First-principles data

At the r2SCAN level, Ni2NbIn in Fm-3m shows a K0 of 183 GPa.
According to r2SCAN, DyNiSi in Pnma has a K0 of 118 GPa.